First-principles data

[PBE] TiZr3O8 in I-42m, #121, (001) in-plane biaxial strain of +1.5%: ΔE vs. the undeformed cell = 7.326 meV/atom, half-trace of the in-plane stress tensor (compression negative) = 6.767 GPa
[PBE] 19H-SiC, (10-10) in-plane biaxial strain of +1%: ΔE vs. the undeformed cell = 2.953 meV/atom, half-trace of the in-plane stress tensor (compression negative) = 5.168 GPa
[GFN1-xTB (tight binding)] AlGaIn2P4 in P-4m2, #115, (001) in-plane biaxial strain of +0.5%: ΔE vs. the undeformed cell = 0.333 meV/atom, half-trace of the in-plane stress tensor (compression negative) = 0.445 GPa
[PBE] Cd7SSe2Te4 in Cm, #8, +1.6% biaxial strain parallel to (001), zero out-of-plane strain (remark: doubtful): ΔE vs. the undeformed cell = 3.628 meV/atom
[r2SCAN] ZnMgO2 in Pmc2_1, #26, +1.6% [100] uniaxial strain: ΔE vs. the undeformed cell = 1.127 meV/atom, uniaxial stress (+ tensile, − compressive) = 1.907 GPa
[r2SCAN] alpha-SnCsI3 in Pm-3m, #221, +0.8% [001] uniaxial strain: ΔE vs. the undeformed cell = 0.386 meV/atom, uniaxial stress (+ tensile, − compressive) = 0.311 GPa
[MACE-MPA-0 (machine-learned potential)] Ni9PtFe2 in P4/mmm, #123, +3% biaxial strain parallel to (001), zero out-of-plane strain: ΔE vs. the undeformed cell = 26.89 meV/atom, half-trace of the in-plane stress tensor (compression negative) = 11.52 GPa
[PBE+D3(BJ)] Mo4S5Te3 in Pm, #6, +3% [010] uniaxial strain, lateral dimensions fixed: ΔE vs. the undeformed cell = 9.188 meV/atom, uniaxial stress (+ tensile, − compressive) = 4.991 GPa
[PBEsol] Au2Sc2O3Se3 in C2, #5, +0.5% [100] uniaxial strain: ΔE vs. the undeformed cell = 0.186 meV/atom, uniaxial stress (+ tensile, − compressive) = 0.668 GPa
[PBEsol] Sn3Ge4Se4Te3 in R3m, +2.4% biaxial strain in the (0001) plane, other dimensions held: ΔE vs. the undeformed cell = 10.26 meV/atom, half-trace of the in-plane stress tensor (compression negative) = 2.635 GPa
[PET-OMat-S (machine-learned potential)] SnSi6C7 in R3m, #160, (0001) in-plane biaxial strain of +1%: ΔE vs. the undeformed cell = 3.308 meV/atom, half-trace of the in-plane stress tensor (compression negative) = 4.598 GPa
[PBE] Ni2Cu3 in C2/m, +1.5% biaxial strain in the (100) plane, other dimensions held: ΔE vs. the undeformed cell = 6.504 meV/atom, half-trace of the in-plane stress tensor (compression negative) = 5.452 GPa
[SevenNet-0 (machine-learned potential)] ZrHf3N4 in Cmmm, #65, (001) in-plane biaxial strain of -1%: ΔE vs. the undeformed cell = 2.778 meV/atom, half-trace of the in-plane stress tensor (compression negative) = -3.786 GPa
[PET-MAD-S 1.6 (machine-learned potential)] Ge3Si3N8 in C2, #5, -1% [100] uniaxial strain: ΔE vs. the undeformed cell = 1.143 meV/atom, uniaxial stress (+ tensile, − compressive) = -3.529 GPa
[PBE+D3(BJ)] In3Ga5TeSe7 in Cm, +0.8% biaxial strain in the (100) plane: ΔE vs. the undeformed cell = 0.825 meV/atom, half-trace of the in-plane stress tensor (compression negative) = 0.691 GPa
[PBEsol] Co9NbTaTi in P4mm, #99, (001) in-plane biaxial strain of +2.4% (remark: doubtful): ΔE vs. the undeformed cell = 14.62 meV/atom
[MACE-MPA-0 (machine-learned potential)] NaCl-type CaSe, shear strain of +1.12% between the [001] and [110] directions: ΔE vs. the undeformed cell = 0.295 meV/atom, shear component of the stress tensor = 0.316 GPa
[PBEsol] B-type Sc2O3, +3% [001] uniaxial strain: ΔE vs. the undeformed cell = 8.623 meV/atom, uniaxial stress (+ tensile, − compressive) = 8.466 GPa
[PBEsol] SnSiO4 in P2, #3, (100) in-plane biaxial strain of -1.6%: ΔE vs. the undeformed cell = 1.404 meV/atom, half-trace of the in-plane stress tensor (compression negative) = -0.834 GPa
[MACE-MPA-0 (machine-learned potential)] Pt3MnO8 in C2/m, #12, +1.5% biaxial strain parallel to (001), zero out-of-plane strain: ΔE vs. the undeformed cell = 4.615 meV/atom, half-trace of the in-plane stress tensor (compression negative) = 4.080 GPa
[PBEsol] MgPtTiO4 in Imma, +2% uniaxial strain along [001]: ΔE vs. the undeformed cell = 1.302 meV/atom, uniaxial stress (+ tensile, − compressive) = 1.914 GPa
[PBEsol] Sc3BiO6 in R3, +1% uniaxial strain along [0001]: ΔE vs. the undeformed cell = 0.482 meV/atom, uniaxial stress (+ tensile, − compressive) = 1.480 GPa
[PET-OMAD-S (machine-learned potential)] ZrTaNbN3 in Imm2, +1.2% biaxial strain in the (001) plane: ΔE vs. the undeformed cell = 4.431 meV/atom, half-trace of the in-plane stress tensor (compression negative) = 5.221 GPa
[PET-OMat-S (machine-learned potential)] γ-P3N5 in Imm2, #44, (001) in-plane biaxial strain of +1.2%: ΔE vs. the undeformed cell = 4.713 meV/atom, half-trace of the in-plane stress tensor (compression negative) = 6.338 GPa
[PBE] Föppl-structure LiO, +0.8% [11-20] uniaxial strain: ΔE vs. the undeformed cell = 0.137 meV/atom, uniaxial stress (+ tensile, − compressive) = 1.120 GPa
[PET-OMAD-S (machine-learned potential)] Mo3TiC4 in C2/m, #12, (001) in-plane biaxial strain of +1%: ΔE vs. the undeformed cell = 3.610 meV/atom, half-trace of the in-plane stress tensor (compression negative) = 5.697 GPa
[PET-OMAD-S (machine-learned potential)] Al2Ga2InAs5 in Cm, #8, (001) in-plane biaxial strain of -2%: ΔE vs. the undeformed cell = 6.481 meV/atom, half-trace of the in-plane stress tensor (compression negative) = -2.227 GPa
[PBE] Ge2SiN4 in I-42d, #122, -3% [100] uniaxial strain: ΔE vs. the undeformed cell = 5.676 meV/atom, uniaxial stress (+ tensile, − compressive) = -5.421 GPa
[LDA] 2H-SnS2 in P-3m1, -1% biaxial strain in the (0001) plane: ΔE vs. the undeformed cell = 2.189 meV/atom, half-trace of the in-plane stress tensor (compression negative) = -1.589 GPa
[PBE] Sb3GaSe4Te2, ultrathin sheet, under an in-plane biaxial strain of +0.5%: ΔE vs. the undeformed cell = 0.209 meV/atom, avg. in-plane σ2D (tension > 0) = 0.229 N/m
[PBE+D3(BJ)] ZrHfO4 in P-3m1, #164, shear strain of +6.75% between the [1-100] and [11-20] directions: ΔE vs. the undeformed cell = 27.54 meV/atom, shear component of the stress tensor = 9.260 GPa
[GFN1-xTB (tight binding)] Al2PAs in R3m, +2.4% biaxial strain in the (0001) plane: ΔE vs. the undeformed cell = 10.54 meV/atom, half-trace of the in-plane stress tensor (compression negative) = 3.141 GPa